{"formula": "periodic (110) heterostructure of alternating B1-phase SrO and BaO layers", "case": "2:1 cation layers per repeat, no external stress", "xc": "HSE06 on r2SCAN+rVV10 geometries", "remark": "not checked against measurements", "energy relative to 0.667 rock-salt SrO + 0.333 rock-salt BaO [meV per formula unit]": 47.6}